compound	space group	case	measured	theory	remark	result
C2HfTa	R-3m, no. 166	N_C, 12.5% N	-	LDA	-	average DOS within approximately ±0.4 eV of the Fermi level 0.268 states/eV per atom
Ge3Si2Sn	P3m1, no. 156	Bi_Si (site 2 of 2), 1 in 8	-	PBEsol	-	average DOS within approximately ±0.4 eV of the Fermi level 0.158 states/eV per atom
Bi2S3Sb2Te3(010) surface	Cm, no. 8	4.1 Å film	-	PET-OMAD-S (machine-learned potential)	-	E_surf 0.2 J/m2
W2Mo2Te5SSe2	Cm	P substituting for Te (site 4 of 5), 1 in 10	-	r2SCAN	doubtful: it includes the strain energy of another functional's geometry	energy of substitution 0.3 eV
w-AlN(10-10) surface	-	10.8 Å film	-	SevenNet-0+D3(BJ) (machine-learned potential)	-	E_surf 2.6 J/m2
AsCdP	I212121, no. 24	-	-	PBEsol	-	volume per atom 23 A^3/atom
Be3Mn4OsTi8	Pm-3m, no. 221	Be_Mn[0] (site 1 of 2), 32-atom cell	-	PBE	-	average outward breathing displacement of the defect's nearest neighbours 0.008 Å; maximum host-atom displacement Δr_max 0.043 Å
CHf5N4	R-3m, no. 166	V_N[0] (site 2 of 2), 30-atom cell, from the pure elements	-	PET-OMAD-S (machine-learned potential)	-	defect formation energy 3.6 eV
hexagonal Na3P	-	-	formation enthalpy = -32 kcal/mol, or -0.347 eV/atom (Na3As type)	LDA	-	heat of formation -0.4 eV atom⁻¹
CrNaSe2(11-20) surface	R-3m, no. 166	7.3 Å film	-	r2SCAN	-	highest spin moment of any atom 3.240 μ_B
SbScSe2Te	R3m, no. 160	Se_Te[0] (next to 3 Sb), 30-atom cell, from the pure elements	-	MACE-MPA-0 (machine-learned potential)	doubtful: it includes the strain energy of another functional's geometry	defect formation energy -0.3 eV
Mg3O4Zn	Pm-3m, no. 221	-	-	HSEsol	-	calculated maximum bandgap in the neighbourhood of the Fermi energy 3.837 eV; calculated energy gap between occupied and unoccupied states 3.837 eV